Computed values

DFT-r2SCAN run on cubic Cu₂La₅Mg₂Sm₃ in F4̄3m finished: average volume per atom = 30.7 Å³/atom
DFT-r2SCAN run on rhombohedral Cr₃Cs₂NpO₁₂ in R3 finished: enthalpy of formation = -2.22 eV per atom
DFT-r2SCAN run on TbAuGe in P63mc finished: compression modulus = 102 GPa
DFT-r2SCAN run on half-Heusler FeNbSb finished: density = 8.64 g cm⁻³, E_hull (compound itself excluded from the hull) = -19 meV/atom, cohesive energy = 4.80 eV per atom